First-principles data

* CaSc5Mn3 in P-1: DFT (r2SCAN) density 3.43 g/cm³, energy above competing phases 64 meV/atom, cohesive energy 3.55 eV/atom, states at Fermi level 0.84 per eV per atom
* MgNiFeSnSe4 in Pmm2: r²SCAN+rVV10 density 5.50 g/cm³, energy above competing phases 65 meV/atom, cohesive energy 3.85 eV/atom, states at Fermi level 0.42 per eV per atom
* Mg2CoSe3 in P4/nmm: r²SCAN+rVV10 density 4.82 g/cm³, energy above competing phases 46 meV/atom, cohesive energy 3.82 eV/atom, states at Fermi level 0.22 per eV per atom
* monoclinic Ag₅(HF₂)₂F₈ in C2/m: DFT (r2SCAN) density 5.23 g/cm³, energy above competing phases 15 meV/atom, cohesive energy 2.94 eV/atom
* NiAs-type MgS in P63/mmc: DFT (r2SCAN) density 2.65 g/cm³, energy above competing phases 32 meV/atom, cohesive energy 3.98 eV/atom; vs experiment: MgS (Fm-3m): cohesive energy 185 kcal/mol (six-coordinate structure); MgS (cubic, Fm-3m): density 2.68 g/cm³ (theoretical density)
* triclinic La₂CuSiN₄ in P1: DFT (r2SCAN) density 5.87 g/cm³, energy above competing phases 123 meV/atom, cohesive energy 5.58 eV/atom, states at Fermi level 0.08 per eV per atom
* monoclinic BaLa₂MnO₆ in Cm: r²SCAN+U density 5.89 g/cm³
* triclinic B₂O₂S in P1: r²SCAN+rVV10 density 1.82 g/cm³, cohesive energy 6.12 eV/atom